At the DFT (r2SCAN) level, the strontium platinum phosphide SrPtP2 (space group Cmcm) shows a reflectance (450 nm) of 36 %, a reflectance (550 nm) of 37 %, a reflectance (633 nm) of 38 % and a reflectance (650 nm) of 39 %.

According to r2SCAN+U+rVV10, the iron americium iodide FeAmI6 (space group C2/m) has a nearest neighbours (Fe–I) of 2.84 Å and a nearest neighbours (Am–I) of 3.00 Å.

At the DFT (r2SCAN) level, intermetallic LaHfPd2 (space group P4/mmm) shows a formation energy of -0.70 eV/atom.

According to DFT (r2SCAN), intermetallic TaMnAl (space group R-3m) has a mean Bader charge (Ta) of 0.43 e, a mean Bader charge (Mn) of -0.61 e and a mean Bader charge (Al) of 0.18 e.